[MACE-MPA-0 (machine-learned potential)] Cd7Se6Te [#160]: elastic constant C44 = 11.18 GPa, Poisson's ratio (Hill average) = 0.349, longitudinal speed of sound in a polycrystal = 3.240 km/s, transverse speed of sound in a polycrystal = 1.560 km/s, elastic Debye temperature = 165.9 K
[r²SCAN] ZnLiCsF6 [#163]: density = 3.608 g/cm³, mean distance to the nearest neighbour = 2.019 Å, lattice constant a = 5.176 Å, lattice constant c = 12.66 Å, mean distance from the Zn site to its 6 nearest neighbours = 1.901 Å